Li2ReRuP2 (space group P-4m2) by DFT-r2SCAN => magnetic moment 0.0 μ_B/atom
TiO(SO4) (space group C2/c, No. 15) by r²SCAN+D4 => magnetic moment 0.0 μ_B/atom
testibiopalladite (PdSbTe) by r²SCAN+rVV10 => magnetic moment 0.0 μ_B/atom
Sb2OSe2 (space group P21/m, No. 11) by vdW-DF-cx => magnetic moment 0.0 μ_B/atom
SrBi2 (space group Cmcm, No. 63) by DFT-r2SCAN => magnetic moment 0.0 μ_B/atom
Si2H (space group R-3m, No. 166) by HSE06+D3 => magnetic moment 0.0 μ_B/atom
Li2Cd2Zn (space group R-3m, No. 166) by DFT-PBEsol => magnetic moment 0.0 μ_B/atom
Pb4CdTe5 (space group R-3m, No. 166) by r²SCAN+rVV10 => magnetic moment 0.0 μ_B/atom
Ni3InSnS2 (space group R-3m, No. 166) by DFT-r2SCAN (remark: the magnetic order is undecided) => magnetic moment 0.0 μ_B/atom
LaLuSc2O6 (space group Pmn21) by DFT-r2SCAN => magnetic moment 0.0 μ_B/atom
Ba2ZnF6 (space group I4/mmm, No. 139) by DFT-HSE06 => magnetic moment 0.0 μ_B/atom
SrHfSe3 (space group Cmcm) by r²SCAN+rVV10 => magnetic moment 0.0 μ_B/atom
Ag4I3Cl (space group Pm-3m, No. 221) by r²SCAN+rVV10 => magnetic moment 0.0 μ_B/atom
ScAlC (space group Cmcm, No. 63) by DFT-r2SCAN => magnetic moment 0.0 μ_B/atom
InSn3Ge4 (space group P-43m, No. 215) by DFT-r2SCAN => magnetic moment 0.0 μ_B/atom
Cs2TlSbBr6 (space group Fm-3m, No. 225) by DFT-HSE06 => magnetic moment 0.0 μ_B/atom
La5Ru3Al2 (space group I213, No. 199) by DFT-r2SCAN => magnetic moment 0.0 μ_B/atom
LiScS2 (space group R-3m, No. 166) by r²SCAN+rVV10 => magnetic moment 0.0 μ_B/atom
LaBiSe (space group P4/nmm) by rev-vdW-DF2 => magnetic moment 0.0 μ_B/atom
post-perovskite Al2O3 by r²SCAN+rVV10 => magnetic moment 0.0 μ_B/atom
CaAl2Te4 (space group R-3m, No. 166) by r²SCAN+rVV10 => magnetic moment 0.0 μ_B/atom
Rb3Mo2O6F3 (space group Cm, No. 8) by DFT-r2SCAN => magnetic moment 0.0 μ_B/atom
BeSn2F6 (space group C2, No. 5) by r²SCAN+rVV10 => magnetic moment 0.0 μ_B/atom
YPO4 (space group I-42m, No. 121) by DFT-r2SCAN => magnetic moment 0.0 μ_B/atom
Sc2Ga3N5 (space group P3m1, No. 156) by DFT-r2SCAN => magnetic moment 0.0 μ_B/atom
ScCuZnAl (space group F-43m, No. 216) by DFT-r2SCAN => magnetic moment 0.0 μ_B/atom
poyarkovite (Hg3OCl) by DFT-r2SCAN => magnetic moment 0.0 μ_B/atom
Th2ScSi6 (space group P6/mmm) by DFT-r2SCAN => magnetic moment 0.0 μ_B/atom
LiGe2Cl3 (space group P-3m1, No. 164) by r²SCAN+D4 => magnetic moment 0.0 μ_B/atom
BaIn4Sn (space group P6/mmm, No. 191) by DFT-r2SCAN => magnetic moment 0.0 μ_B/atom
Ga7As5Se2Br2 (space group Imm2, No. 44) by r²SCAN+rVV10 => magnetic moment 0.0 μ_B/atom
LuNiB4 (space group Cmmm, No. 65) by DFT-r2SCAN => magnetic moment 0.0 μ_B/atom